DFT results

Calculations on the asymmetric 27.8° grain boundary (2 -8 7)/(-10 4 1) (Σ13) in fluorite NiSi2 with r²SCAN yield an excess volume per area of 0.35 Å, a shortest Si-Si distance of 2.25 Å, a shortest Si-Ni distance of 2.19 Å and a shortest Ni-Ni distance of 2.57 Å.